Simulation summary

Formula	Space group	Case	Functional	Remark	Result
Mo on W's site in free-standing monolayer WS2 (2H) under 2% biaxial compression	-	-	r²SCAN+rVV10	not checked against measurements	formation energy when neutral (from bcc Mo and bcc W) -0.24 eV
gaseous Ir(C2H4)2	-	name: bis(ethylene)iridium	B2GP-PLYP-D3(BJ)//ωB97X-D3(BJ)	not checked against measurements; this method's vertical and adiabatic electronic energies are in an impossible order, so at least one is poor	adiabatic electron affinity 0.94 eV
alpha-cristobalite SiO$_2$ (101) surface carrying 4.9 × 10¹⁴ single silanols/cm²	-	band of the C-C stretch of CH3 bonded to C (mixed with the C-C stretch of CH bonded to two C and Ru; the higher in wavenumber of 2 such; one mode per cell) at the reacting site after the step O-H* + Ru(EtCp)(dmpd) → O-Ru(dmpd)* + EtCpH (dmpd = 2,4-dimethylpentadienyl), 1.6 nm² supercell	GGA-PBEsol	not checked against measurements; the product may have lower forms	infrared intensity (per cell, field normal to the surface) 1.0 km/mol
Pca2₁ Hf$_{0.5}$Zr$_{0.5}$O$_2$ with 3.12% Sr on cation sites, compensated by vacancies on 1.56% of O sites	-	(111)-oriented film at -2% epitaxial strain, biaxial, one Zr$_{16}$Hf$_{15}$SrO$_{63}$ special quasirandom structure, uniform switching in which polar layers become spacers and vice versa	r²SCAN	the same calculation in r2SCAN+rVV10 missed its lab check; real films switch at far lower fields	intrinsic coercive field from the path's steepest slope (forward) 9.9 MV/cm; intrinsic coercive field from the path's steepest slope (backward) 4.7 MV/cm
reaction Ru(tmm)(CO)3* → Ru(CH2C(CH)CH2)(CO)3* + H* on Ru(10-15) precovered with 11.8 H per nm²	-	1.69 nm² cell, tmm: trimethylenemethane	optB88-vdW//rev-vdW-DF2	the same calculation in rev-vdW-DF2 missed its lab check on clean surfaces' barriers; a ligand is bound by another atom than usual	activation barrier from the adsorbed reactant 1.17 eV
the reaction Al(N(CH3)2)3* → Al(N(CH3)2)2* + N(CH3)2* on Al-terminated RuAl(100) precovered with 1.9 tmm per nm²	-	1.61 nm² cell, tmm: trimethylenemethane	RPBE//rev-vdW-DF2	-	energy of the transition state relative to the gas-phase reactant 0.87 eV; energy of the transition state less that on the clean surface, both relative to the gas 1.38 eV
monoclinic HfO2	P21/c	N on O's site next to Ta on Hf's site, on the O site with 3 Hf neighbours at a mean 2.08 Å, net spin 1 μB at charge +3 and 0 μB at charge +2, in a metastable form at charge +3	HISS	one charge is never the lowest (negative U); the pair isn't bound at some charges; such values missed their lab check	emission width at 0 K (electron capture at charge +3) 0.59 eV
ZnInGaO4	R3m	As on Ga's site, ordered model, charge +2, no free-carrier scattering, 1e20 defects/cm³	PBEsol (partly with r²SCAN force constants) + T-matrix and Boltzmann transport	the same calculation in r2SCAN missed its lab check on dopants that give free carriers; the real, disordered material conducts heat much less well	mean phonon-defect scattering rate from the mass change alone (1.5 THz) 0.0034 ns⁻¹
amorphous indium-zinc oxide (5:1 In:Zn)	-	11 O atoms (those within 4 Å of the defect) at an O vacancy (charge +2; the missing O was bonded to 3 In; nearest metals In at 1.9 Å, In at 2.0 Å, In at 2.2 Å, In at 3.7 Å and In at 3.9 Å)	r²SCAN	not checked against measurements; a learned potential made the glass; without the cell's charged background, about 0.2 eV higher per unit of positive charge	mean initial-state O 1s binding-energy shift (relative to the same atoms without the defect) 0.10 eV
single Ta adatom on clean MgO(100)	-	-	r²SCAN+rVV10	functionals disagree on its spin	distance to the nearest O atom (at the easiest hop's saddle) 2.38 Å; height above the clean surface's outermost atom (at the easiest hop's saddle) 2.06 Å; Bader charge (at the easiest hop's saddle) -0.05 e; magnitude of its Hirshfeld spin moment (at the easiest hop's saddle) 2.65 μB
Zn_i near the a-Al$_2$O$_3$/a-InGa$_3$Zn$_2$O$_8$ interface	-	4.8 Å into the amorphous Al2O3 from interface 2, bonded to 4 O at charge +2	HSE	one site in one model	net spin moment (charge state +2) 0.00 μB; length of the Zn atom's shortest bond, to O (charge state +2) 1.903 Å; intrinsic atomic orbital (IAO) charge of the Zn atom (charge state +2) 1.56 e
hydroxylated m-ZrO$_2$($\bar{1}$11) at a bridging OH coverage of 4.5 nm⁻²	-	Ta atom (in C10H31N5Ta; bonded to 5 N, and to O of the surface) of reacted Ta(NMe2)5 (turned into C10H31N5Ta (with H from the slab, on O)), coverage = 0.75/nm2	HSE06 ΔSCF on r²SCAN+rVV10 geometries	not checked against measurements; other products may be lower; less sure for a transition metal in a compound	core-level Ta 4f7/2 binding-energy shift (relative to Ta bonded to 5 N in gaseous Ta(NMe2)5) 0.16 eV
AlSb	#216	$\mathrm{K_{Al}}$ defect, atoms exchanged with reservoirs of the pure elements	HSE	not checked against measurements	formation energy with Fermi level in mid gap 2.57 eV; most stable charge with Fermi level in mid gap -1 e; formation energy with Fermi level at valence band top (charge -1) 3.45 eV; formation energy with Fermi level at valence band top (charge -2) 4.40 eV
gas-phase dissociation V(NtBu)Br3⁺ → VBr3⁺ + NtBu	-	-	ωB97M-V//ωB97X-D3(BJ)	not checked against measurements; the double hybrid and the other functionals disagree	dissociation energy at 0 K 3.20 eV
Mg:HfO$_2$ in the antipolar Pbca phase, 3.12 cation% Mg, with compensating V_O on 1.56% of O sites	-	on a (001) polar-phase template at +2% epitaxial strain, in its own energetically favored orientation, one Hf$_{31}$MgO$_{63}$ quasirandom configuration	HSE06 on r²SCAN+rVV10 geometries	not checked against measurements	highest filled level relative to the polar Pca21 film's (aligned at the anions) -0.06 eV; lowest empty level relative to the polar Pca21 film's (aligned at the anions) 0.14 eV
hexagonal La2O3	P-3m1	Al on La's site next to interstitial O, charge +1, spin 1/2, about C1 symmetry, nucleus: Al with 4 O at 1.80 to 1.84 Å, part of the defect, 2.33 Å from the atom with the most spin	HSE	-	quadrupole coupling eQVzz/h of ²⁷Al 8.75 MHz; field-gradient asymmetry η 0.15; net spin on the atom (in its Voronoi cell) -0.005 electrons; net s spin on the atom (in its PAW sphere) -0.001 electrons; net p spin on the atom (in its PAW sphere) -0.002 electrons; net d spin on the atom (in its PAW sphere) -0.001 electrons
SiO$_2$/Si(001) stack	-	O atom (bonded to 2 Si at 1.62 Å with an angle of 131°; 3.7 Å from the defect's centre; 2.9 Å into the amorphous SiO2 from the interface) at a Si dangling bond (backed by three Si, a model of the Pb1 centre) with added F (charge 0; at the interface) in a stack	HSE06 ΔSCF	atoms' shifts narrowly missed their lab check; one small model of the interface	core-level O 1s binding-energy shift (relative to the same atom without the defect) -0.09 eV
wurtzite AlN	#186	$\mathrm{Be_{Al}}$-$\mathrm{Ti_{Al}}$ pair, charge 0, atom: Be with 4 N at 1.80 to 1.93 Å, part of the defect	PBEsol ΔSCF on r²SCAN geometries	such values missed their lab check, which had only other elements	core-level Be 1s binding-energy shift (relative to Be on Al's site at charge -1) 0.66 eV
InAs	F-43m	in hydrostatic tension	r²SCAN	-	strain energy (at 0.8% mean linear strain) 2.9 meV/atom; strain energy (at 2% mean linear strain) 17.1 meV/atom; strain energy (at 4% mean linear strain) 63.7 meV/atom; strain energy (at 6% mean linear strain) 133.5 meV/atom; strain energy (at 8% mean linear strain) 221.1 meV/atom; strain energy (at 10% mean linear strain) 322.4 meV/atom
O vacancy close to the o-HfO$_2$(100)/a-Al$_2$O$_3$ heterointerface	-	5.8 Å from interface 2 on the orthorhombic HfO$_2$ side, site coordinated by 3 Hf	HSE	one site in one model; shallow levels aren't counted	stable charge with the Fermi level at the VBM of orthorhombic HfO2 2 e; stable charge with the Fermi level at the CBM of orthorhombic HfO2 -2 e
Cu(P(CH3)3)(acac) adsorbed on Al-terminated θ-CuAl2(001) precovered with 10.9 Al per nm²	-	1.83 nm² cell, acac: acetylacetonate	RPBE//rev-vdW-DF2	the same calculation in rev-vdW-DF2 missed its lab check on clean surfaces; the surface itself rearranges; an adsorbed state may be short-lived; it may split as it lands	adsorption energy (negative if bound) -1.08 eV
SiOₓ (amorphous, x = 1.75, cell formula Si$_{40}$O$_{70}$)	-	reaction Si-O + H2 → Si-H + H-O of one molecule with one Si-O bond, at the saddle point for breaking a typical 1.61 Å bond between the Si under attack (4 O neighbors) and the leaving O (2 Si neighbors, bond angle 123°)	r²SCAN+rVV10	the glass is a bond-switching model; the highest of 2 saddles	Bader charge of the attacked Si 3.21 e; Bader charge of the leaving O -1.54 e; Bader charge of the molecule's attacking H -0.62 e; Bader charge of the transferred H 0.60 e
bixbyite In2O3	Ia-3	Mo on In's site next to interstitial O, charge 0, spin 1/2, on the In site with 6 O at a mean 2.19 Å, about C1 symmetry, nucleus: Mo with 7 O at 1.80 to 2.38 Å, part of the defect and with the most spin	HSE	transition-metal guests' couplings missed their lab check; the orbital term is left out, and may be large	principal ⁹⁵Mo hyperfine value (smallest in size) 54.7 MHz; principal ⁹⁵Mo hyperfine value (middle in size) 62.7 MHz; principal ⁹⁵Mo hyperfine value (largest in size) 164 MHz; core-polarization part of the isotropic ⁹⁵Mo hyperfine coupling 19.4 MHz
elementary step Co(CO)$_2$* → Co(CO)* + CO* on CoAl(110) (Al/Co termination) precovered with 5.5 AlCl per nm²	-	0.91 nm² surface supercell	RPBE//rev-vdW-DF2	this method puts whole depositions too far uphill; the layer rearranges into a higher form than its reference, and a lower one may exist	reaction energy (each species adsorbed separately) -0.25 eV
GaP	F-43m	Ni on Ga's site at the P core of the perfect 60° dislocation, Burgers vector 1/2⟨110⟩, line along ⟨110⟩, glide plane (111), core structure: glide set, with a 5/7 ring and a single period, one defect per 15.4 Å of line	HSE06 on r²SCAN geometries	not checked against measurements; includes the potential of a charged line, which depends on the cell	transition level above the bulk valence band (+1/-1, at the core) 1.20 eV
InAl$_3$P$_4$	#215	$\mathrm{Sr_{Al}}$ defect, ordered alloy	r²SCAN	-	distance from the Sr atom to its nearest neighbour, P (charge 0) 2.78 Å; displacement of the Sr atom from the lattice site (charge 0) 0.51 Å; distance from the Sr atom to its nearest neighbour, P (charge -1) 2.81 Å; displacement of the Sr atom from the lattice site (charge -1) 0.09 Å
PtSSe (Se-Pt-S from the bottom) on SnS$_2$ bilayer in AbC AbC stacking	-	site letters run upward, cations lowercase and anions uppercase, layers constrained to equal in-plane lattice constants	r²SCAN+rVV10	not checked against measurements	interlayer spacing between the facing atomic planes 3.090 Å; electrostatic potential step (vacuum above minus below) -808.5 mV; interlayer shear mode of rigid layers 16.7 cm-1; interlayer breathing mode of rigid layers 26.9 cm-1; electron transfer from the lower layer to the upper 1.38 ×10¹² cm⁻²
amorphous indium-zinc oxide (1:2 In:Zn)	-	Zn atom (bonded to 4 O; 3.57 Å from the defect) at an O vacancy with two H 4.3 Å away (charge 0; as two H on metals; the missing O was bonded to 4 In; the metals nearest to the vacant site are In at 2.2 Å, In at 2.7 Å, In at 2.7 Å, In at 2.9 Å and Zn at 3.0 Å)	LAK on r²SCAN geometries	such values missed their lab check; a learned potential made the glass; includes a lasting rearrangement of the glass	quadrupole coupling C_Q of ⁶⁷Zn 29.4 MHz
complex of one oxygen vacancy and 2 fluorine atoms near the a-HfO$_2$/a-In$_2$O$_3$ interface	-	in the amorphous In$_2$O$_3$, 0.6 Å away from interface 1	HSE	one site in one model; a metastable level; the glass itself may hold the carrier; involves a charge at which the stack's own anions bond to each other; this method missed its lab check	transition level above valence band of amorphous In2O3 (+2/+1) 1.14 eV
the reaction NH2N* → NHN* + H* on Ir(100)	-	-	harmonic transition-state theory on RPBE//rev-vdW-DF2	-	log10 of the forward rate constant in s⁻¹ (200 °C) 4.7; log10 of the forward rate constant in s⁻¹ (300 °C) 6.0; log10 of the forward rate constant in s⁻¹ (400 °C) 7.0; log10 of the backward rate constant in s⁻¹ (300 °C, per site at unit coverages) 2.5
amorphous In-Ga-Zn-O (In:Ga:Zn = 3:2:1)	-	Ga atom (bonded to 4 O; 2.43 Å from the defect) at interstitial H (charge +1; as a hydroxyl; nearest metals Ga at 2.2 Å, Ga at 2.4 Å, Zn at 2.5 Å, In at 3.0 Å and In at 3.0 Å)	LAK on r²SCAN geometries	such values missed their lab check; a learned potential made the glass	quadrupole coupling C_Q of ⁷¹Ga 14.2 MHz
NH$_2$/NH-bearing a-Si$_3$N$_4$ in a rearranged geometry after 0.9 NH$_2$ → Br substitutions per nm²	-	surface unit cell of 1.16 nm²	HSE06//r²SCAN+rVV10	one patch of a glass that a learned potential made; the starting surface has a lower form	shift of the vacuum level from the unmodified surface (against the potential deep in the slab) 0.24 eV